First-principles data

Formula, Symmetry, System, Theory, Remark, Result, measured
BSb, -, "Ge_B in a sheet, 1 in 16", HSEsol, "doubtful: the step to a band edge, which was taken from another method's bands, may not hold here", E_vac − E_CBM 4.67 eV, -
β-Y2Si2O7(110), C2/m, 5.4 Å film, HSE06@PBE, -, ionization potential 7.42 eV, -
orthorhombic ZrTiSi4(110), F222, 4.2 Å film, DFT-PBEsol, -, surface formation energy 2.01 J/m^2, -
rhombohedral TaNbCN(11-20), R3m, 9.4 Å film, DFT-PBEsol, -, N(E) within ~0.2 eV of EF 0.450 states/eV per atom, -
rhombohedral HfZr2Se6, R-3, "2D form, 2 layers", PBE0@PBE, -, ionization potential 6.24 eV, -
tetragonal Li2HgI4, P-42m, -, DFT-PBE, -, θD^el 101.7 K, -
trigonal In3GaSe3S, P3m1, "Cd_Ga, under -1.6% of biaxial strain in the (0001) plane (on the ordered crystal's own axes), 1 in 4", PBE+D3(BJ), doubtful, substitution energy 0.86 eV, -
monoclinic Ti2Sn2S7Te, Pm, -, PBE+D3(BJ), doubtful, N(E) within ~0.4 eV of EF 0.166 states/eV per atom, -
rhombohedral MgGaAl14, R-3m, -, SevenNet-0 (machine-learned potential), doubtful: it relaxed to a cell whose proportions differ from the given one's by over 8%, average volume per atom 17.0 Å³/atom, -
monoclinic HfO2, P21/c, "(010) surface, 10.3 Å film", DFT-PBE, -, E_vac − E_CBM 1.61 eV, HfO2 (phase not stated): electron affinity = 2.7 eV
trigonal Al2NAs, P3m1, -, PET-OMAD-S (machine-learned potential), -, average volume per atom 15.9 Å³/atom, -
monoclinic In3Al5N8, Pm, "neutral V_N (site 3 of 8), 32-atom cell", DFT-PBE, -, calculated largest energy gap near the Fermi level 1.669 eV; calculated ε(lowest unoccupied) − ε(highest occupied) 0.000 eV, -
rhombohedral Ca3AsPO8, R3m, -, PBEsol+D3(BJ), -, formation energy from the elements -2.67 eV atom⁻¹, -
ZrTiSe4, P2/m, "sheet, 2 layers", PBE+D3(BJ), -, average nearest-neighbor distance ⟨dNN⟩ 2.587 Å; thickness between the outermost atoms 9.212 Å; mean spacing of neighbouring layers 5.990 Å, -
orthorhombic Cd4HgSTe4, Imm2, -, PET-MAD-S 1.6 (machine-learned potential), -, Voigt–Reuss–Hill shear modulus 12.91 GPa; isotropic Young's modulus in the Voigt–Reuss–Hill (VRH) scheme 34.97 GPa; maximum zone-centre phonon frequency ω_max of the modelled cell 255.1 cm⁻¹; alloy formation enthalpy from the Imm2 parent compounds Hg5STe4 and Cd5STe4 13.37 meV atom⁻¹; VRH Poisson's ratio 0.354; polycrystalline longitudinal sound velocity 3.093 km/s, -
reidite (ZrSiO4), -, "(001) face, 7.8 Å film", rigid-ion Morse (force field), -, surface formation energy 1.72 J/m^2, -